Computed values

r²SCAN run on Al on Ti's site in amorphous Ti47N33O20, mean over sites (remark: not checked against measurements; a learned potential made the glass; sites were chosen for an easy hop of the host's atom) finished: activation barrier for a jump into an adjacent vacant Ti site = 0.39 eV